Within r²SCAN+rVV10, a Zn atom (bonded to 2 C, and to 2 Ni and Si of the surface) of intact adsorbed ZnEt2 on pristine NiSi(010) in the Pnma setting with b as the smallest lattice parameter (at a coverage of 0.44/nm²) (remark: the thin slab distorts; the surface is metastable, as it has a lower form; at best metastable, as a reacted form is lower) is found to have a Zn-C bond length (min) of 2.00 Å, a distance from Zn to its farthest bonded C neighbor of 2.13 Å, a shortest Zn–Ni bond length to the surface of 2.40 Å, a d_max(Zn–Ni) to the surface of 2.65 Å, an adsorbate–surface Zn–Si bond length of 2.51 Å and a Δz above the uppermost heavy atom of the adsorbate-free surface of 1.6 Å.